DFT results

Calculations on the reaction [CH3S]* + HfCl4 → Cl* + [CH3S]HfCl3 at a full inhibitor layer of methanethiol (bound by MeSH → CH3S* + ½ H2; 6.1 per nm²) on Cu(111) (clean surface) (10 Pa gas pressure, 1.48 nm² cell) with transition-state theory on optB88-vdW//r2SCAN+rVV10 (remark: not checked against measurements; from a constrained structure, not a true saddle; the separated products may be too high; with estimated vibrations) yield a log10 of the net rate per site in s⁻¹ at 150 °C, for this reaction in the absence of competing ones of -4.1, a log10 of the net rate per site in s⁻¹ at 250 °C, for this reaction in the absence of competing ones of -2.3 and a log10 of the net rate per site in s⁻¹ at 350 °C, for this reaction in the absence of competing ones of -1.1.
Calculations on the reaction Ta(NMe2)5 → Ta(NMe2)4* + NMe2* (Ta(NMe2)5 = pentakis(dimethylamido)tantalum) at a full inhibitor layer of acetic acid (bound by AcOH → C2H3O2* + ½ H2; 7.4 per nm²), less one molecule per cell, on bare W(110) (1.48 nm² cell, gas at 10 Pa) with transition-state theory on r2SCAN+rVV10 (remark: not checked against measurements; from a constrained structure, not a true saddle; the final products' energy is unknown; the inhibitors move aside, over an unknown barrier; with estimated vibrations) yield a log10 of the net rate per site in s⁻¹ at 150 °C, for this reaction in the absence of competing ones of -80.0, a log10 of the net rate per site in s⁻¹ at 250 °C, for this reaction in the absence of competing ones of -65.9 and a log10 of the net rate per site in s⁻¹ at 350 °C, for this reaction in the absence of competing ones of -56.3.